First-principles data

Formula  Case  Functional  Remark  Core-level Hf 4f7/2 binding-energy shift (relative to the substrate's own line) [eV]
surface-hydroxylated m-HfO₂(001) (7.6 OH_br/nm²)  surface Hf atom (bonded to 6 O, and to F of the adsorbate; 1.0 Å below the adsorbate-free surface's top heavy atom) beside reacted ClF3 (split into ClF2 (on Hf and O) and F (on Hf)), coverage 0.95 per nm²  PBEsol ΔSCF on r2SCAN+rVV10 geometries  its lab check passed, but had no case like this; other products may be lower; less sure for a transition metal in a compound  -0.13